Calculated properties

* hexagonal Ga₂TeSe (No. 187): PBE+D3(BJ) E_f -0.41 eV/atom
* stannite-type Cu₂ZnGeTe₄: r2SCAN (remark: without LO-TO splitting) ω_max(Γ) 223 cm⁻¹
* orthorhombic W₃Cr₂Si₃ (No. 63): PBE a-axis length 3.233 Å, lattice parameter b 10.99 Å, cell parameter along the c axis 12.36 Å
* PbSiBi2 (R3m): LAK computed electronic band gap 0.00 eV
* monoclinic In₄GeO₈ (No. 12): PBE average electron effective mass 0.21 m₀
* monoclinic In₆P₅As (No. 8): PBE (remark: doubtful: the gap is so narrow that the bands may be inverted) harmonic mean of the directional hole effective masses 0.068 m₀
* dhcp Al (No. 194), applied [1-100]–[11-20] shear of +2.25%: LDA computed electronic band gap 0.00 eV; vs observed: unstrained Al (Fm-3m): band gap 0 eV (a metal, no gap)
* monoclinic Ga₂AlPAs₂ (No. 5), ε_biax = +2.25% in the (001) plane, all other strains zero: PBEsol harmonic mean of the directional hole effective masses 0.139 m₀, strain energy per atom 10.80 meV atom⁻¹, mean in-plane normal stress in the tension-positive convention 3.474 GPa
* RbMg3MnF9 (P-6c2): PBE+U volume 19.0 A^3/atom
* sinoite (Si₂N₂O), uniaxial [001] strain of +1%: PBEsol d_max from N to its first coordination shell 1.736 Å, average lateral strain -0.112 %
* trigonal Hg₂SSe (No. 156): Stillinger-Weber (force field) Voigt–Reuss–Hill shear modulus 21.28 GPa, isotropic Young's modulus in the Voigt–Reuss–Hill (VRH) scheme 57.05 GPa, stiffness matrix element C11 89.75 GPa, stiffness matrix element C12 46.87 GPa, stiffness matrix element C13 42.14 GPa, stiffness matrix element C33 93.54 GPa
* GeSi11 (P-4m2), +3.6% biaxial strain in the (001) plane: PET-OMat-S (machine-learned potential) volume 21.5 A^3/atom